orthorhombic ZrNbB3 in Cmcm, no. 63; DFT-r2SCAN; reflectivity (450 nm) 49 %; reflectivity (550 nm) 52 %; reflectivity (633 nm) 52 %; reflectivity (650 nm) 52 %
cubic TiFeCoGe in F-43m, no. 216; DFT-r2SCAN; reflectivity (450 nm) 52 %; reflectivity (550 nm) 49 %; reflectivity (633 nm) 46 %; reflectivity (650 nm) 46 %
monoclinic Ba2YSe3 in C2/m, no. 12; r2SCAN+rVV10; reflectivity (450 nm) 14 %; reflectivity (550 nm) 10 %; reflectivity (633 nm) 5 %; reflectivity (650 nm) 4 %
CaMg2Ag2 in I4/mmm; DFT-r2SCAN; reflectivity (450 nm) 73 %; reflectivity (550 nm) 85 %; reflectivity (633 nm) 87 %; reflectivity (650 nm) 87 %
tetragonal Rh4ZnIn3 in P4/mmm, no. 123; DFT-r2SCAN; reflectivity (450 nm) 49 %; reflectivity (550 nm) 52 %; reflectivity (633 nm) 53 %; reflectivity (650 nm) 53 %
rhombohedral La8GeSe3S4 in R-3m, no. 166; r2SCAN+rVV10; reflectivity (450 nm) 22 %; reflectivity (550 nm) 22 %; reflectivity (633 nm) 29 %; reflectivity (650 nm) 31 %
tetragonal Nb2ZnIn in I4/mmm, no. 139; DFT-r2SCAN; reflectivity (450 nm) 49 %; reflectivity (550 nm) 48 %; reflectivity (633 nm) 50 %; reflectivity (650 nm) 51 %
cubic BaSrIn2 in Fm-3m, no. 225; DFT-r2SCAN; reflectivity (450 nm) 64 %; reflectivity (550 nm) 63 %; reflectivity (633 nm) 59 %; reflectivity (650 nm) 58 %
Cu2Au5Zn in I4/mmm; DFT-r2SCAN; reflectivity (450 nm) 47 %; reflectivity (550 nm) 62 %; reflectivity (633 nm) 78 %; reflectivity (650 nm) 82 %
tetragonal Ba2MgAg4Al3 in P-4m2, no. 115; DFT-r2SCAN; reflectivity (450 nm) 62 %; reflectivity (550 nm) 66 %; reflectivity (633 nm) 66 %; reflectivity (650 nm) 66 %
hexagonal Zr3PtAl3Si2 in P-62m, no. 189; DFT-r2SCAN; reflectivity (450 nm) 45 %; reflectivity (550 nm) 56 %; reflectivity (633 nm) 54 %; reflectivity (650 nm) 54 %
orthorhombic SrMg5Ga2 in Immm, no. 71; DFT-r2SCAN; reflectivity (450 nm) 68 %; reflectivity (550 nm) 64 %; reflectivity (633 nm) 65 %; reflectivity (650 nm) 64 %